DFT results

1. InGaZnO<sub>4</sub> in a low-density amorphous state at 5.24 g/cm³, O atom (bonded to 1 In, 1 Ga and 1 Zn; 3.28 Å from the defect) at an O vacancy holding one H (charge -1; as H on metal; the missing O was bonded to 1 In and 2 Zn; nearest metals Zn at 1.9 Å, In at 2.4 Å, Zn at 2.8 Å, Ga at 3.2 Å and Ga at 3.4 Å): r2SCAN meta-GGA (remark: such values missed their lab check; a learned potential made the glass; metals trap two of the electrons, and in HSE06 such forms are almost never as stable as charge +1) ¹⁷O quadrupole coupling constant (C_Q) 3.68 MHz, quadrupolar asymmetry parameter η<sub>Q</sub> 0.61